First-principles data

α-lead(II) oxide [No. 129], freestanding sheet, 1 layer
functional: DFT-LDA
VBM depth below vacuum: 4.71 eV

S1 Se1 Zr1 [No. 164], freestanding sheet, 2 layers
functional: revPBE
calculated direct band gap: 0.964 eV

In1 N3 Sc2 [No. 156], point defect O_N (next to 4 Sc), 16.7% O
functional: GGA-PBEsol
remark: doubtful: the moment doesn't fit the electron count, so bands are partly filled on this k-mesh
net μ_spin per cell: 0.766 Bohr magnetons
highest spin magnetic moment among all atomic sites: 0.231 Bohr magnetons

Ag3 Sb1 [No. 59], point defect Pb_Ag (site 1 of 2), 16.7% Pb
functional: revPBE
density of states within about 0.4 eV of the Fermi energy: 0.300 states/eV per atom

Mg1 O2 Sn1 [No. 11]
functional: AM05
calculated direct band gap: 2.321 eV

AlBN2 [P3m1], (11-20) surface, 5.7 Å film
functional: GGA-PBEsol
specific surface energy: 0.90 J m⁻²

C1 Nb1 Ta1 [No. 156], (11-20) facet, 7.8 Å film
functional: GGA-PBE
nearest-neighbor distance averaged over all atoms: 2.125 angstrom
film thickness (nucleus to nucleus): 6.125 angstrom
shortest interatomic contact: 2.087 angstrom

In5 P3 Sb2 [No. 8]
functional: GGA-PBE
calculated electronic band gap: 0.00 eV

rock-salt lead selenide [No. 225], point defect P_Se, 1 in 16
functional: MACE-MPA-0 (machine-learned potential)
substitution energy E_sub: 1.94 eV

Mg4 Se3 Te1 [No. 8]
functional: GGA-PBEsol
Debye characteristic temperature from elastic data: 224.1 K

BaZrPI [R3m]
functional: PET-OMat-S (machine-learned potential)
bulk modulus: 41 GPa

As1 Bi1 In1 Sb1 [No. 160], (11-20) facet, 4.1 Å film
functional: GGA-PBE
specific surface energy: 0.16 J m⁻²